monoclinic IGZO (P2/m, #10), Al-vacancy pair (AlZn–VZn), Ga and Zn ordered in rows, charge 0, spin 1/2, about C1 symmetry, nucleus: Al with 5 O at 1.81 to 1.98 Å, part of the defect, 4.08 Å from the atom with the most spin by r2SCAN on HSE06 geometries (remark: this charge is never the stable one; the isotropic part lacks core polarization) -> isotropic hyperfine parameter a for ²⁷Al -0.21 MHz, ²⁷Al anisotropic hyperfine constant b (A∥ = a + 2b) 0.23 MHz